Calculated properties

Calculations on the band of the O-H stretch of hydrogen-bonded OH bonded to Si (one mode per cell) at the reacting site after the step B-O-H* + HfCl4 → B-O-HfCl3* + HCl (earlier: BCl3 binds at O-H and loses Cl as HCl, then H2O replaces the grafted group's Cl with OH, releasing HCl (twice)) on hydroxylated α-cristobalite SiO2(101) (single silanols, 4.9 OH/nm²) (cell area 1.6 nm²) with GGA-PBEsol (remark: not checked against measurements; the product may have lower forms; rough, from few k-points) yield an IR intensity per cell summed over both in-plane directions of 1900 km/mol.